Computed values

one zinc atom incorporated on the scandium sublattice in the outermost plane of the scandium-terminated (010) face of ScSi, c < a < b setting by RPBE on rescaled rev-vdW-DF2 geometries (remark: the same calculation in rev-vdW-DF2 missed its lab check on pure metals) → substitution energy E<sub>sub</sub> (Zn on the Sc site, elemental solid reference states) 1.86 eV, E<sub>seg</sub> (vs. equivalent site 4.8 Å deep, negative when this site is preferred) -0.68 eV
tetragonal MoSi<sub>2</sub>(110) surface (Mo/Si-terminated) containing one Hf-on-Si point defect at a depth of 2.3 Å by rev-vdW-DF2 (remark: this method missed its lab check on pure metals) → substitution energy E<sub>sub</sub> (Hf on the Si site, elemental solid reference states) 1.32 eV, E<sub>seg</sub> (vs. equivalent site 4.5 Å deep, negative when this site is preferred) -0.19 eV
Sc in place of one Ti atom 3.1 Å below the Si/Ti-terminated TiSi(210) surface, axes b < c < a by rev-vdW-DF2 (remark: this method missed its lab check on pure metals) → substitution energy E<sub>sub</sub> (Sc on the Ti site, elemental solid reference states) 0.12 eV, E<sub>seg</sub> (vs. equivalent site 5.1 Å deep, negative when this site is preferred) -0.06 eV
single Sc_Al defect 5.8 Å beneath the Al-terminated RuAl(100) surface by RPBE on rescaled rev-vdW-DF2 geometries (remark: the same calculation in rev-vdW-DF2 missed its lab check on pure metals) → substitution energy E<sub>sub</sub> (Sc on the Al site, elemental solid reference states) 0.35 eV
one In atom replacing an Ti atom in the topmost plane of the C54-TiSi<sub>2</sub>(131) surface terminated by both Si and Ti, lattice parameters a < b < c by r2SCAN+rVV10 on rescaled rev-vdW-DF2 geometries (remark: the same calculation in rev-vdW-DF2 missed its lab check on pure metals) → formation energy of substitutional In at the Ti site relative to InH<sub>3</sub>(g) − 3/2 H<sub>2</sub>(g) and Ti(s) -0.83 eV, E<sub>seg</sub> (vs. equivalent site 4.6 Å deep, negative when this site is preferred) -2.69 eV
substitutional H at a site 5.4 Å below the Cu(100) surface, H at the vacancy edge, cost of creating the vacancy included by RPBE on rescaled rev-vdW-DF2 geometries (remark: the same calculation in rev-vdW-DF2 missed its lab check on pure metals) → defect formation energy of substitutional H at Cu site, referenced to gaseous ½ H<sub>2</sub> and elemental solid Cu 1.28 eV
Ga atom occupying an Ti site in amorphous TiN, site-averaged by PBEsol on r2SCAN geometries (remark: not checked against measurements; a learned potential made the glass) → E<sub>sub</sub> (vs. bulk Ga and bulk Ti) 3.42 eV
Rh occupying a single Si vacancy 1.4 Å below the MnP-type RhSi(011) surface with Si termination, lattice constants ordered b < a < c by r2SCAN+rVV10 on rescaled rev-vdW-DF2 geometries (remark: the same calculation in rev-vdW-DF2 missed its lab check on pure metals) → substitution energy E<sub>sub</sub> (Rh on the Si site, elemental solid reference states) 3.07 eV, E<sub>seg</sub> (vs. equivalent site 4.2 Å deep, negative when this site is preferred) -0.47 eV
Ta atom occupying an Ni site in amorphous Ni<sub>55</sub>W<sub>45</sub>, site-averaged by RPBE on r2SCAN geometries (remark: not checked against measurements; a learned potential made the glass) → E<sub>sub</sub> (vs. bulk Ta and bulk Ni) 0.31 eV
Ti atom occupying an W site in amorphous W<sub>64</sub>B<sub>20</sub>N<sub>16</sub>, site-averaged by RPBE on r2SCAN geometries (remark: not checked against measurements; a learned potential made the glass) → E<sub>sub</sub> (vs. bulk Ti and bulk W) -1.09 eV
Pd substituting for one Ni atom at a depth of 0.2 Å in Al/Ni-terminated NiAl(110) by r2SCAN+rVV10 on rescaled rev-vdW-DF2 geometries (remark: the same calculation in rev-vdW-DF2 missed its lab check on pure metals) → Pd_Ni defect formation energy (μ_Pd from solid Pd, μ_Ni from ferromagnetic bulk Ni) -0.76 eV, E<sub>seg</sub> (vs. equivalent site 4.2 Å deep, negative when this site is preferred) -0.60 eV
single Ir_Si defect 2.7 Å beneath the Si-terminated IrSi(011) surface, lattice constants ordered b < a < c by RPBE on rescaled rev-vdW-DF2 geometries (remark: the same calculation in rev-vdW-DF2 missed its lab check on pure metals; a whole plane shifted sideways, so it may depend on the slab's size) → substitution energy E<sub>sub</sub> (Ir on the Si site, elemental solid reference states) 3.43 eV
Ga in place of one Ti atom 0.2 Å below the Si/Ti-terminated Ti5Si3(0001) surface by rev-vdW-DF2 (remark: this method missed its lab check on pure metals) → formation energy of substitutional Ga at the Ti site relative to GaH<sub>3</sub>(g) − 3/2 H<sub>2</sub>(g) and Ti(s) -1.33 eV, E<sub>seg</sub> (vs. equivalent site 5.1 Å deep, negative when this site is preferred) -1.58 eV
Ti atom occupying an Ni site in amorphous Ni<sub>50</sub>Ta<sub>50</sub>, site-averaged by r2SCAN meta-GGA (remark: not checked against measurements; a learned potential made the glass; only 2 sites gave a value) → E<sub>sub</sub> (vs. bulk Ti and bulk Ni) 0.53 eV
Ag_Ru in the outermost atomic layer of Ru(10-11) by RPBE on rescaled rev-vdW-DF2 geometries (remark: the same calculation in rev-vdW-DF2 missed its lab check on pure metals) → substitution energy E<sub>sub</sub> (Ag on the Ru site, elemental solid reference states) 0.00 eV, E<sub>seg</sub> (vs. equivalent site 4.4 Å deep, negative when this site is preferred) -1.83 eV
single Sc-for-Pt substitution 1.0 Å under the terminating Si plane of PtSi(011), shortest axis b, longest axis c, scandium relaxes out of the lattice site by rev-vdW-DF2 (remark: this method missed its lab check on pure metals) → substitution energy E<sub>sub</sub> (Sc on the Pt site, elemental solid reference states) -0.14 eV, E<sub>seg</sub> (vs. equivalent site 4.0 Å deep, negative when this site is preferred) -0.45 eV